Simulation summary

## monoclinic NiP2 in C2/c
PW91 results
conduction-band effective mass: 0.17 m_e

## ZnCd2WN4 in Pc, #7, biaxially strained by +0.75% in the (001) plane
DFT-PBE results
conduction-band effective mass: 0.75 m_e